First-principles data

When a (100)-oriented Mg2ScCu surface (I4/mmm, tetragonal) (11.1 Å thick film) is calculated with GGA-PBEsol, the surface formation energy is 1.1 J/m^2.
When GaAl3P2Sb2 (Cm, monoclinic) is calculated with GGA-PBEsol, the bulk modulus K is 67 GPa.
We ran GGA-PBEsol on a neutral ruthenium vacancy (VRu) (next to 3 Mo, 5 Ru and 4 W) in W3Mo3Ru7 (R3m, rhombohedral) (relative to the pure elements, supercell of 52 atoms) and found that its defect formation energy is 1.1 eV.
We ran r2SCAN meta-GGA on a (11-20)-oriented CuSnSb surface (P3m1, trigonal) (4.0 Å thick film) and found that its vacuum work function is 5.0 eV.
We ran r2SCAN+D3(BJ)-ATM on Rb2MgCdF6 (Fm-3m, cubic) and found that its ΔHf is -3.2 eV atom⁻¹.
We ran GGA-PBEsol on substitutional titanium on the hafnium site (TiHf) (11-fold site) in Hf6CoP2 (P31m, trigonal) (1-in-36 replacement) and found that its DOS within ~0.4 eV of EF is 0.713 states/eV per atom.
When Cs2InBiI6 (R-3, rhombohedral) is calculated with DFT-LDA (remark: doubtful: it includes the strain energy of another functional's geometry), the ΔHf is -1.2 eV atom⁻¹.
When a (11-20)-oriented MgSnCoF6 surface (P312, trigonal) (5.3 Å thick film) is calculated with HSE06 hybrid DFT, the highest spin moment of any atom is 2.658 Bohr magnetons.
We ran N12 on PtPd3As (C2/m, monoclinic) and found that its DOS within ~0.4 eV of EF is 0.489 states/eV per atom.
When substitutional cadmium on the aluminum site (CdAl) (6-fold site) in mullite-type Bi2Al4O9 (1-in-8 replacement) is calculated with r2SCAN+D3(BJ)-ATM, the ΔE_sub is 7.8 eV.
We ran rVV10 on substitutional vanadium on the niobium site in 1T-NbSe2 (P-3m1, trigonal) (1-in-9 replacement) (remark: doubtful) and found that its M_tot per cell is 1.986 Bohr magnetons.
When SrCa2Al (P4mm, tetragonal) is calculated with SevenNet-0 (machine-learned potential), the shear modulus (VRH average) is 7.45 GPa, the polycrystalline Young's modulus (Hill) is 19.84 GPa, the stiffness matrix element C11 is 26.58 GPa, the stiffness matrix element C12 is 15.37 GPa, the stiffness matrix element C13 is 17.36 GPa and the stiffness matrix element C33 is 24.22 GPa.
We ran optB88-vdW on AgPd5Al9 (R3, rhombohedral) (remark: doubtful: it includes the strain energy of another functional's geometry) and found that its mixing enthalpy with respect to P-3m1 Ag2Al3 and P-3m1 Pd2Al3 is -16.28 meV/atom.
We ran rMS-RPBEl on PtAgF4 (Fmmm, orthorhombic) and found that its DOS within ~0.4 eV of EF is 1.025 states/eV per atom.
When Zr3O2 (R-3c, rhombohedral) is calculated with GGA-PBEsol, the ΔHf is -2.2 eV atom⁻¹.
We ran N12 on Sr substituting for La in La2C2N4O (C2/c) (1 in 8) and found that its ΔE_sub is 3.1 eV.
When a (10-10)-oriented Hf3Cu4Si2 surface (P-62m, hexagonal) (16.2 Å thick film) is calculated with r2SCAN meta-GGA, the average nearest-neighbor distance is 2.475 angstrom, the film thickness (nucleus to nucleus) is 14.96 angstrom and the minimum interatomic distance is 2.370 angstrom.
When a (100)-oriented MnAu2Ag surface (I-4m2, tetragonal) (8.0 Å thick film) is calculated with DFT-LDA, the highest spin moment of any atom is 4.000 Bohr magnetons.
When a neutral bismuth-on-scandium antisite defect (BiSc) (4-fold site) in Sc4BiS2 (P2_1/m, monoclinic) (28-atom supercell) is calculated with r2SCAN meta-GGA, the mean outward NN displacement Δr around the defect is 0.240 angstrom and the maximum change in position of a host atom is 0.560 angstrom.
When Ir substituting for Ge in GeS2 (I-42d) (1 in 10) is calculated with DFT-LDA (remark: doubtful: it includes the strain energy of another functional's geometry), the ΔE_sub is 2.3 eV.
When the (101) surface of rutile VO2 (P42/mnm) (9.5 Å film) is calculated with GGA-PBEsol, the vacuum work function is 4.9 eV. As measured, VO2 (P21/c) has a work function of 4.81 eV.
When Cd substituting for Ta in B-Ta2O5 (C2/c) (1 in 8) is calculated with HSE06 hybrid DFT, the cell length a is 12.95 angstrom, the lattice parameter b is 4.946 angstrom, the lattice parameter c is 5.590 angstrom, the ⟨dNN⟩ (dopant site, 6-fold coordination) is 2.263 angstrom and the change in cell volume per atom is 3.365 %.
When Hf4GaGeC2 (P-6m2) is calculated with MACE-MPA-0 (machine-learned potential) (remark: without LO-TO splitting), the maximum zone-center phonon frequency (no LO-TO splitting) is 452 1/cm.
We ran r2SCAN meta-GGA on a (001) surface slab of MnO2 (thickness ~10 Å, Se replacing the outermost O atoms) and found that its DOS within ~0.2 eV of EF is 0.212 states/eV per atom, its spin polarization near the Fermi level is 89.22 % and its highest spin moment of any atom is 3.222 Bohr magnetons.